[r²SCAN+rVV10] Cu2HgSnTeS3 (space group Cm): min. mode Gruneisen parameter at Γ (wavenumbers over 50 cm⁻¹) = -0.33, Gruneisen parameter of the highest-frequency Gamma-point phonon = 1.51, pressure derivative of the highest Raman-active phonon frequency = 7.40 cm⁻¹ per GPa, dω/dP of the highest-frequency Γ-point mode = 7.40 cm⁻¹ per GPa, frequency of the highest optical mode at q = 0 neglecting LO–TO splitting = 329 cm-1, bulk modulus under hydrostatic pressure = 67 GPa
[r²SCAN+rVV10] Ag2HgSnSeS3 (space group Cm): min. mode Gruneisen parameter at Γ (wavenumbers over 50 cm⁻¹) = -0.89, Gruneisen parameter of the highest-frequency Gamma-point phonon = 1.43, pressure derivative of the highest Raman-active phonon frequency = 9.69 cm⁻¹ per GPa, dω/dP of the highest-frequency Γ-point mode = 9.69 cm⁻¹ per GPa, frequency of the highest optical mode at q = 0 neglecting LO–TO splitting = 338 cm-1, bulk modulus under hydrostatic pressure = 50 GPa
[DFT (r2SCAN)] CaCo2Si2 (space group I4/mmm): min. mode Gruneisen parameter at Γ (wavenumbers over 50 cm⁻¹) = 0.85, Gruneisen parameter of the highest-frequency Gamma-point phonon = 1.12, dω/dP of the highest-frequency Γ-point mode = 3.84 cm⁻¹ per GPa, frequency of the highest optical mode at q = 0 neglecting LO–TO splitting = 401 cm-1, pressure derivative of the highest Raman-active phonon frequency = 3.84 cm⁻¹ per GPa, bulk modulus under hydrostatic pressure = 117 GPa
[r²SCAN+rVV10] InSbTe2 (space group R-3m): min. mode Gruneisen parameter at Γ (wavenumbers over 50 cm⁻¹) = -0.01, Gruneisen parameter of the highest-frequency Gamma-point phonon = 0.72, pressure derivative of the highest Raman-active phonon frequency = 3.58 cm⁻¹ per GPa, dω/dP of the highest-frequency Γ-point mode = 2.24 cm⁻¹ per GPa, frequency of the highest optical mode at q = 0 neglecting LO–TO splitting = 124 cm-1, bulk modulus under hydrostatic pressure = 40 GPa
[DFT (r2SCAN)] LuPtGe (space group Pnma): min. mode Gruneisen parameter at Γ (wavenumbers over 50 cm⁻¹) = 0.73, Gruneisen parameter of the highest-frequency Gamma-point phonon = 1.68, dω/dP of the highest-frequency Γ-point mode = 2.87 cm⁻¹ per GPa, frequency of the highest optical mode at q = 0 neglecting LO–TO splitting = 237 cm-1, pressure derivative of the highest Raman-active phonon frequency = 2.87 cm⁻¹ per GPa, bulk modulus under hydrostatic pressure = 138 GPa
[DFT (r2SCAN)] RhAl2Si2 (space group C2/m): min. mode Gruneisen parameter at Γ (wavenumbers over 50 cm⁻¹) = 0.96, Gruneisen parameter of the highest-frequency Gamma-point phonon = 1.57, dω/dP of the highest-frequency Γ-point mode = 4.99 cm⁻¹ per GPa, frequency of the highest optical mode at q = 0 neglecting LO–TO splitting = 421 cm-1, pressure derivative of the highest Raman-active phonon frequency = 4.99 cm⁻¹ per GPa, bulk modulus under hydrostatic pressure = 132 GPa
[DFT (r2SCAN)] TbPO4 (space group P2_1/c): min. mode Gruneisen parameter at Γ (wavenumbers over 50 cm⁻¹) = -0.70, Gruneisen parameter of the highest-frequency Gamma-point phonon = 0.60, dω/dP of the highest-frequency Γ-point mode = 4.89 cm⁻¹ per GPa, frequency of the highest optical mode at q = 0 neglecting LO–TO splitting = 1113 cm-1, pressure derivative of the highest Raman-active phonon frequency = 4.56 cm⁻¹ per GPa, bulk modulus under hydrostatic pressure = 137 GPa; vs expt.: TbPO4 (zircon, I41/amd): highest zone-centre phonon 1049 cm⁻¹ (single crystal, 298 K, highest Raman-active mode, B1g internal; 11 of 12 expected Raman modes observed, polarized Raman)
[DFT (r2SCAN)] TmY15O24 (space group C2): min. mode Gruneisen parameter at Γ (wavenumbers over 50 cm⁻¹) = -0.74, Gruneisen parameter of the highest-frequency Gamma-point phonon = 1.33, dω/dP of the highest-frequency Γ-point mode = 5.26 cm⁻¹ per GPa, frequency of the highest optical mode at q = 0 neglecting LO–TO splitting = 594 cm-1, pressure derivative of the highest Raman-active phonon frequency = 5.26 cm⁻¹ per GPa, bulk modulus under hydrostatic pressure = 150 GPa